First-principles data

Fe6ZrGe4(10-11) surface in R-3m by r2SCAN => surface energy σ 1.61 J m⁻²
Be2TaB2 in I4/mmm by r2SCAN => crystal density 8.52 g/cm³, ΔE vs. competing phases 50 meV per atom, cohesive energy Ec 5.98 eV/atom, DOS at the Fermi level 0.27 per eV per atom
Cd3AsCl3 in Pnma by r2SCAN+rVV10 => calculated energy band gap 1.93 eV
Tl4PdLi in I4/mcm by r2SCAN => crystal density 10.96 g/cm³, ΔE vs. competing phases 2 meV per atom, cohesive energy Ec 2.51 eV/atom, DOS at the Fermi level 0.35 per eV per atom
MgGe2O5 in Pbam by HSE06 => heat of formation -1.96 eV/atom
NbAg3Te4 in P-43m by r2SCAN+rVV10 => heat of formation -0.25 eV/atom
Ca3Si2P4 in P21/c by perturbation theory (r2SCAN) => clamped-ion permittivity ε∞ used for AMSET transport calculations 8.6
Tl2Mg4Ba in P42/mnm by r2SCAN => average volume per atom 27.6 Å^3/atom
wurtz-kesterite SnZnLi2S4 by derived from AMSET without the carriers' screening of phonons (r2SCAN's bands fitted to HSE06's, with spin-orbit coupling), and from the phonons' Boltzmann equation (r2SCAN+rVV10) => dimensionless figure of merit at 900 K, optimised over electron concentration, with the phonon thermal conductivity scaled from 300 K 0.122
Rh5VSc2B2 in P4/mbm by r2SCAN => heat of formation -0.82 eV/atom
HfGeSe3 in Pnma by r2SCAN+rVV10 => average volume per atom 26.0 Å^3/atom
AlZnSbTe in R3m by r2SCAN+rVV10 => heat of formation -0.38 eV/atom